DFT results

Q: What does r2SCAN+U give for CrNi2SbO6 (space group No. 146)?
A: The DOS effective mass of electrons mde is 0.28 mₑ, the minimum energy separation to the next conduction band for states near the CBM is 1.95 eV, the minimum directional electron effective mass is 0.41 mₑ, the heaviest principal electron mass is 0.56 mₑ, the energy separation to the next conduction band at the CBM is 2.06 eV and the valence-band DOS effective mass is 7.42 mₑ.